[hybrid DFT (HSE06)] monoclinic NaCoNbSe3 (#11): theoretical smallest valence-to-conduction band separation at the same k-point = 1.12 eV
[r²SCAN+rVV10] monoclinic TeSe2 (#14): electron DOS mass mde = 1.4 mₑ, effective density of states at the conduction band edge at 300 K = 4.1e+19 per cm³, energy separation between the two lowest conduction bands = 0.09 eV, hole effective mass = 0.86 mₑ, DOS effective mass m*_DOS (holes) = 1.9 mₑ, effective density of states in the valence band at 300 K = 6.5e+19 per cm³
[DFT (r2SCAN)] RuCuZn (P4/nmm): ρλ along the worst axis = 20.7 ×10⁻¹⁶ Ω m²
[r²SCAN+rVV10] PdSe2 (R-3m): main component Vzz of the EFG tensor at Se = -0.13 ×10²¹ V/m², EFG asymmetry parameter η at the Se site = 0.04